Computed values

hafnium zirconium carbide (HfZr₂C₃) (Immm) by r²SCAN -> net spin moment 0.00 μ_B/atom
CrB-type strontium monogermanide by r²SCAN -> B_0 42 GPa
sodium silver phosphide (Na₂AgP) (Cmcm), (100) face by r²SCAN+rVV10 -> E_vac − E_VBM 2.73 eV
intermetallic HfZrTaW₃ (R3m), spin-orbit: if heavy by Ziman's formula (on r²SCAN's electron-phonon coupling, with PBEsol's spin-orbit correction) -> temperature coefficient of the phonon-limited resistivity at 300 K (r2SCAN, with any spin-orbit correction) 0.358 % per K
Mn₆Zn₂CN (P4/mmm) by r²SCAN -> modulus of rigidity (G) 79 GPa, Young modulus 194 GPa
AgBiOSe (P4/nmm), (102) face by r²SCAN -> surface energy per unit area 0.52 J m⁻²
hafnium cobalt germanide (Hf₆Co₁₆Ge₇) (Fm3̄m), double counting: fixed, bands: r2scan, kelvin: 600 by r²SCAN+DMFT at 600 K with a fixed double counting (remark: with mostly assumed scattering) -> electronic contribution to the thermal conductivity of the paramagnetic phase at 600 K (DMFT) 9.0 W/m·K
yttrium scandium gallium oxide (Y₂Sc₂Ga₂O) (I4/mmm) by HSE06 -> heat of formation -1.41 eV per atom
TaIBr4 (Pmmn) by HSEsol -> calculated energy gap 2.95 eV
barium manganese sulfide (Ba₂MnS₃) (Pnma) by r²SCAN -> density ρ 4.31 g/cm3, energy relative to competing phases -10 meV/atom, E_coh 4.71 eV per atom
potassium strontium cadmium antimonide (K₂SrCdSb₂) (Pmc2₁) by r²SCAN -> density ρ 4.26 g/cm3, energy relative to competing phases -14 meV/atom, E_coh 2.40 eV per atom
intermetallic Re₃Rh (P6₃/mmc), (101̄3) face by r²SCAN -> surface energy per unit area 3.36 J m⁻²
cesium bismuth antimonide (Cs₅Bi₂Sb₂) (C2/m) by r²SCAN+rVV10 -> B_0 13 GPa
LiCa3RuO6 (R-3c) by r²SCAN -> largest local moment 1.54 μ_B, spontaneous magnetization 0.00 T, magnetic energy difference ΔE = E_other − E_FM (lowest-energy other order) -38 meV per magnetic atom
barium platinum zinc arsenide (Ba₃Pt₂Zn₂As₄) (P3̄m1) by r²SCAN -> net spin moment 0.00 μ_B/atom
lanthanum palladium antimonide (LaPd₄Sb₂) (P4₂/mnm) by Eliashberg theory (on r²SCAN's linear response, with PBEsol's spin-orbit correction) -> λ × mean-squared phonon energy from r2SCAN (SOC correction included, if any) 59 meV², logarithmic average phonon frequency ω_log in r2SCAN, including any spin-orbit correction 9.8 meV